La$_{3}$ZrO [No. 221] / anisotropic Eliashberg theory in r²SCAN / anisotropic Migdal–Eliashberg critical temperature T$_{c}$ (r²SCAN, SOC-corrected where applicable) 3.4 K
AgCd$_{5}$ [No. 8] / anisotropic Eliashberg theory in r²SCAN / anisotropic Migdal–Eliashberg critical temperature T$_{c}$ (r²SCAN, SOC-corrected where applicable) 0.0 K